Simulation summary

ωB97M-V/SMD//B3LYP-D4 gives the aqueous cleavage of the Si-O bond of SiF3-OSi(OH)F2 (a cluster model of SiO2) by HF2⁻ (3 further explicit waters, etchant at 1 mol/L, associative path) (remark: this method missed its lab check) a relative Gibbs energy of intermediate 1 (adduct, 25 °C, separated reactants = 0) of -48.0 kJ/mol.

r²SCAN+rVV10 gives the band of the O-H stretch of weakly hydrogen-bonded OH bonded to Si (the lower in wavenumber of 2 such; 2 modes per cell) at the reacting site before the step O-H* + HfCl4 → O-HfCl3* + HCl on low-cristobalite SiO2(101) (single-silanol coverage: 4.9 nm⁻²) (1.6 nm² surface cell) (remark: such values missed their lab check in r2SCAN+rVV10) a harmonic vibrational frequency (intensity-weighted average) of 3696 1/cm and a harmonic frequency with H replaced by D of 2692 1/cm.